Computed values

crystal	space group	system	functional	remark	result
alpha-GaN	-	interstitial Au, minimum-energy configuration at every charge state	DD-r²SCAN	not checked against measurements	lowest principal value of the force dipole tensor at defect charge q = 0 (positive when it dilates the crystal) 27.5 eV; middle principal value of the elastic dipole tensor P_ij at q = 0 (positive = expands the crystal) 28.8 eV; maximum eigenvalue of the elastic dipole tensor P_ij for q = 0 (positive = expansive) 37.1 eV
monoclinic Ga₂O₃	-	Cu incorporated on the Ga sublattice, minimum-energy configuration at every charge state	r²SCAN	the supercell may bias an open shell's anisotropy; not checked against measurements	lowest principal value of the force dipole tensor at defect charge q = 0 (positive when it dilates the crystal) -1.1 eV; middle principal value of the elastic dipole tensor P_ij at q = 0 (positive = expands the crystal) -0.9 eV; maximum eigenvalue of the elastic dipole tensor P_ij for q = 0 (positive = expansive) -0.5 eV
baddeleyite (ZrO₂)	-	F-N pair (F_O–N_O), minimum-energy configuration at every charge state	HSE	the pair may not be bound; the supercell may bias an open shell's anisotropy; not checked against measurements	lowest diagonal component of the elastic dipole tensor in its principal axes, for charge state +3 and a Fermi level at the valence band edge (positive if it swells the crystal) -0.5 eV; second-largest principal value of the elastic dipole tensor P_ij at q = +3 with the Fermi level at the valence band edge (positive sign for expansion) 8.1 eV; P_max(q = +3, E_F = E_VBM), largest eigenvalue of the elastic dipole tensor (positive = expansion) 12.8 eV
θ-Al₂O₃	No. 12	Si-vacancy pair (Si_Al–V_O), minimum-energy configuration at every charge state	DD-r²SCAN	not checked against measurements	lowest diagonal component of the elastic dipole tensor in its principal axes, for charge state +1 and a Fermi level at the valence band edge (positive if it swells the crystal) -10.6 eV; second-largest principal value of the elastic dipole tensor P_ij at q = +1 with the Fermi level at the valence band edge (positive sign for expansion) -6.3 eV; P_max(q = +1, E_F = E_VBM), largest eigenvalue of the elastic dipole tensor (positive = expansion) 1.7 eV
4H-SiC	No. 186	P-vacancy pair (P_Si–V_C), minimum-energy configuration at every charge state	HSE	not checked against measurements	lowest diagonal component of the elastic dipole tensor in its principal axes, for charge state -1 and a Fermi level at the valence band edge (positive if it swells the crystal) -22.5 eV; second-largest principal value of the elastic dipole tensor P_ij at q = -1 with the Fermi level at the valence band edge (positive sign for expansion) 2.8 eV; P_max(q = -1, E_F = E_VBM), largest eigenvalue of the elastic dipole tensor (positive = expansion) 9.3 eV
fluorite-type CoSi2	Fm-3m	Al on Co's site next to a vacancy of Co, in the lowest form on its migration path	GGA-PBEsol	a rival form or path lies close; not checked against measurements	P_min, lowest principal value of the elastic dipole tensor P_ij (P > 0 for expansion) 3.7 eV; intermediate principal elastic dipole component (sign convention: positive = expansive) 7.7 eV; elastic dipole tensor, max. principal value (> 0 for expansion) 8.1 eV
cubic Y2O3	Ia-3	Cl on O's site, in its lowest form at each charge	DD-r²SCAN	the supercell may bias an open shell's anisotropy; not checked against measurements	lowest diagonal component of the elastic dipole tensor in its principal axes, for charge state -1 and a Fermi level at the valence band edge (positive if it swells the crystal) 11.4 eV; second-largest principal value of the elastic dipole tensor P_ij at q = -1 with the Fermi level at the valence band edge (positive sign for expansion) 15.1 eV; P_max(q = -1, E_F = E_VBM), largest eigenvalue of the elastic dipole tensor (positive = expansion) 22.2 eV
ordered Hf₀.₅Zr₀.₅O₂	No. 7	F-F pair (F_O–F_O), ordered alloy, ground-state structure in each charge state	HSE	the pair may not be bound; not checked against measurements	lowest diagonal component of the elastic dipole tensor in its principal axes, for charge state +2 and a Fermi level at the valence band edge (positive if it swells the crystal) -3.0 eV; second-largest principal value of the elastic dipole tensor P_ij at q = +2 with the Fermi level at the valence band edge (positive sign for expansion) 3.8 eV; P_max(q = +2, E_F = E_VBM), largest eigenvalue of the elastic dipole tensor (positive = expansion) 5.5 eV